Computed values

formula; symmetry; method; remark; mixing energy relative to MgHgPb2As4 and MgHgGe2As4 in the I-4 structure [meV/atom]
Mg2Hg2Pb3GeAs8; C2, no. 5; HSE06 hybrid DFT; doubtful: it includes the strain energy of another functional's geometry; 9.093